Compound & Symmetry & Case & Theory & Remark & net magnetization [μB/atom] & experiment \\
\hline
L12 Ni₃Mn & Pm-3m & (111) biaxial strain, ε = +1% & WC & - & 1.17 & unstrained Ni3Mn (Cu3Au type (L1_2), Pm-3m): saturation moment per atom 1.02 μB \\
Mo₄FeCoB₄ & P4/m & - & PW91 & - & 0.20 & - \\
WTi₂VO₈ & Cmm2 & - & WC & - & 0.21 & - \\
VNbO₄ & P2₁ & - & GGA-PBEsol & - & 0.33 & - \\
La₃CeO₄ & Amm2 & at p = 15 GPa & HSE & - & 0.62 & - \\
MnFe2CoNi8 & C2/m & +2% uniaxial strain along [100] & GGA-PBEsol & - & 1.30 & - \\
FeNbS₄ & P-6m2 & - & HSE & - & 0.48 & - \\
CoPt & Pm-3m & - & LDA & - & 1.02 & CoPt (tetragonal, P4/mmm): saturation moment per atom 1.18 μB (low temperature) \\
PtNi5 & P2/m & +2.25% uniaxial strain along [010] & WC & - & 0.59 & - \\
CaCrMnO₄ & Pmn2₁ & - & PBE+U & - & 0.00 & - \\
ScTiCu2 & P4/mmm & -2.4% biaxial strain in the (001) plane & GGA-PBEsol & - & 0.13 & - \\
RuMnPtNi & Pmmm & - & GGA-PBEsol & doubtful & 0.69 & - \\